First-principles data

crystal  space group  case  theory  remark  DOS within ~0.2 eV of EF [states/eV per atom]
(001)-oriented ordered Ta0.2Nb0.8N surface  I4/m  4.3 Å thick film  PBEsol  doubtful  0.571